Simulation summary

compound; symmetry; functional; remark; E_f [eV per atom]
ordered Mg0.75Zn0.25S0.25Te0.75; R3m; PET-OMat-S (machine-learned potential); -; -0.86
Sr6PbO8; Fm-3m; rev-vdW-DF2; doubtful: it includes the strain energy of another functional's geometry; -2.63